ferroelectric orthorhombic HfO2, pair made of Hf-site Ti and O-site F, charge -1, spin 1, on the O site with 3 Hf at a mean 2.10 Å, about C1 symmetry, nucleus: F with 1 Ti at 2.20 Å, 2 Hf at 2.20 to 2.23 Å and 1 O at 2.45 Å, part of the defect, 2.2 Å from the atom with the most spin / PBEsol on HSE06 geometries (remark: the electron may be partly the host's own) / net spin on the atom (in its Voronoi cell) 0.035 electrons
amorphous InGaZnO_x (In/Ga/Zn molar ratio 1/1/2), Zn atom (bonded to 4 O; 3.51 Å from the defect) at an O vacancy (charge 0; the missing O was bonded to 1 Ga and 3 Zn; nearest metals Ga at 1.4 Å, Zn at 1.7 Å, Zn at 1.7 Å, Zn at 2.3 Å and Zn at 3.3 Å) / HSE06 on r2SCAN geometries (remark: such values missed their lab check; a learned potential made the glass) / quadrupole coupling C_Q of ⁶⁷Zn 19.8 MHz
baddeleyite (ZrO2), pair made of a vacancy on the O sublattice and Zr-site La, charge +2, spin 1/2, on the O site with 3 Zr at a mean 2.09 Å, about C1 symmetry, nucleus: O with 3 Zr at 2.15 to 2.62 Å and 1 O at 2.43 Å, with the most spin / DD-PBE0 on HSE06 geometries / isotropic ¹⁷O hyperfine coupling a -44.1 MHz / axial ¹⁷O hyperfine coupling b (A∥ = a + 2b) -112 MHz / quadrupole coupling eQVzz/h of ¹⁷O -11.9 MHz / net spin on the atom (in its Voronoi cell) 0.742 electrons
RuSi (Pm-3m, no. 221), vacancy-mediated migration of Pd, substitutional on the Ru site, paired with V_Ru / RPBE on r2SCAN geometries (remark: the same calculation in r2SCAN missed its lab check; may not be converged with the cell's size; an upper bound) / activation energy of diffusion at a fixed vacancy concentration 3.20 eV
amorphous In-Ga oxide (In:Ga = 1:5), O atom (bonded to 1 In and 2 Ga; 2.81 Å from the defect) at an O vacancy with one H 3.0 Å away (charge -1; as H on metal; the missing O was bonded to 3 Ga; the metals nearest to the vacant site are Ga at 1.4 Å, Ga at 1.7 Å, Ga at 2.2 Å, Ga at 3.5 Å and Ga at 3.5 Å) / r2SCAN meta-GGA (remark: such values missed their lab check; a learned potential made the glass; metals trap two of the electrons, and in HSE06 such forms are almost never as stable as charge +1; includes a lasting rearrangement of the glass) / quadrupole coupling C_Q of ¹⁷O 5.59 MHz / field-gradient asymmetry η 0.33
the reaction NH2NH* → NH2* + NH* on Ir(100) / optB88-vdW//rev-vdW-DF2 (remark: the same calculation in rev-vdW-DF2 missed its lab check) / activation barrier from the adsorbed reactant 0.32 eV
RuTi (Pm-3m), Ta on Ru's site, rich limits set by the pure elements or spontaneous vacancies, ignoring other compounds / RPBE on r2SCAN geometries (remark: not checked against measurements) / solution energy (Ru-rich, Ta from bulk Ta) 1.85 eV / solution energy (Ti-rich, Ta from bulk Ta) 0.37 eV
bare, unpassivated (001) surface of the C54 polymorph of TiSi2, N atom (bonded to H, C and Si) of intact adsorbed SiH2(NHtBu)2, coverage 0.64 × 10¹⁴ cm⁻² / r2SCAN+rVV10 (remark: the thin slab distorts; the surface is metastable, as it has a lower form; at best metastable, as a reacted form is lower) / bond length N-H 1.01 Å / bond length N-C 1.47 Å / bond length N-Si 1.74 Å / height above the adsorbate-free surface's top heavy atom 3.2 Å
Ti-alloyed polar Pca2₁ HfO2 with Ti on 12.5% of cation sites, lattice-matched to the polar phase's (001) plane under 0% biaxial strain, own minimum-energy orientation, cation disorder from a single Hf28Ti4O64 SQS / r2SCAN+rVV10 / volume per cation site 32.54 Å³ / mean in-plane stress (positive if tensile) 0.0 GPa
Al8SbAs7 (F-43m, no. 216), As-site Sn, ordered alloy, 24g site, 4 Al neighbours at a mean 2.47 Å / DD-RSH-CAM / distance from the Sn atom to its nearest neighbour, Al (charge +1) 2.62 Å / displacement of the Sn atom from the lattice site (charge +1) 0.22 Å / distance from the Sn atom to its nearest neighbour, Al (charge 0) 2.60 Å / displacement of the Sn atom from the lattice site (charge 0) 0.11 Å / distance from the Sn atom to its nearest neighbour, Al (charge -1) 2.56 Å / displacement of the Sn atom from the lattice site (charge -1) 0.02 Å
a-In-Zn-O (cation ratio In:Zn = 2:1), O atom (neighbours Zn at 1.97 Å (which has 4 O), Zn at 2.02 Å (5 O), In at 2.13 Å (6 O), In at 2.17 Å (6 O)), quenched sample no. 5, free of defects, convolved with a 1 eV broadening function, energies calibrated on the observed peak of ZnO / LAK with a full core hole on r2SCAN geometries (remark: such values missed their lab check; a learned potential made the glass) / onset of the O K-edge absorption (where the cross-section reaches 0.25 Mb) 532.12 eV / centroid of the O K-edge absorption (over 528 to 548 eV) 538.52 eV / peak energy of the O K-edge absorption (1st of 3 peaks) 534.9 eV / peak energy of the O K-edge absorption (2nd of 3 peaks) 536.6 eV / peak energy of the O K-edge absorption (3rd of 3 peaks) 541.9 eV
bare W(110) surface, N atom (in C2H5N; bonded to 2 C, and to 2 W of the surface) of the adsorbed product of the step NMe2* → MeN=CH2* + H* (earlier: NMe2 is adsorbed alone), coverage 0.88 × 10¹⁴ cm⁻² / PBEsol ΔSCF on r2SCAN+rVV10 geometries (remark: its lab check passed, but had no case like this; the product may have lower forms) / core-level N 1s binding energy (from the Fermi level, calibrated to one measured line) 398.82 eV
amorphous InGaZnO_x (In/Ga/Zn molar ratio 10/1/1), Ga atom (neighbours O at 1.83, 1.85 and 1.87 Å; H at 1.63 Å; nearest metal Ga at 2.98 Å; 1.63 Å from the defect) at an O vacancy holding one H (charge +1; as H on metal; the missing O was bonded to 2 Ga and 1 Zn; nearest metals Ga at 1.8 Å, Zn at 1.9 Å, Ga at 2.8 Å, Ga at 3.2 Å and In at 3.5 Å) / r2SCAN meta-GGA (remark: such values missed their lab check; a learned potential made the glass) / quadrupole coupling C_Q of ⁷¹Ga -6.7 MHz / field-gradient asymmetry η 0.11
amorphous InGaZnO_x (In/Ga/Zn molar ratio 4/1/1), pristine structure / HSE06 ΔSCF on r2SCAN geometries (remark: such values missed their lab check; a learned potential made the glass) / change in the mean binding-energy difference O 1s less In 3d (relative to crystalline In2O3, highest of 7 quenched samples) 0.12 eV / scatter (1σ) of the change in the mean binding-energy difference O 1s less In 3d (over 7 quenched samples) 0.07 eV / change in the mean binding-energy difference O 1s less Zn 2p (relative to crystalline ZnO, mean over 7 quenched samples) -0.48 eV / change in the mean binding-energy difference O 1s less Zn 2p (relative to crystalline ZnO, lowest of 7 quenched samples) -0.63 eV / change in the mean binding-energy difference O 1s less Zn 2p (relative to crystalline ZnO, highest of 7 quenched samples) -0.42 eV / scatter (1σ) of the change in the mean binding-energy difference O 1s less Zn 2p (over 7 quenched samples) 0.07 eV
Co(Me-amd)2 adsorbed on Co/Si-terminated CoSi(100) precovered with 14.1 Si per nm², 1.56 nm² cell, Me-amd: N,N'-dimethylacetamidinate / rev-vdW-DF2 (remark: the surface itself rearranges) / net Bader charge on the adsorbate -1.59 e / work function change on adsorption -1.45 eV / highest harmonic wavenumber of the adsorbate 3069 cm-1
reaction AlH3(N(CH3)3)* → AlH3* + N(CH3)3* on Al/Ir-terminated IrAl(110) precovered with 2.9 PF3 per nm², supercell area of 1.02 nm² / r2SCAN+rVV10//rev-vdW-DF2 (remark: the same calculation in rev-vdW-DF2 missed its lab check on clean surfaces' barriers; a bond is so stretched that an adsorbate may be little more than its pieces; it may split as it lands; only an estimate, as no saddle converged) / activation barrier from the adsorbed reactant 0.93 eV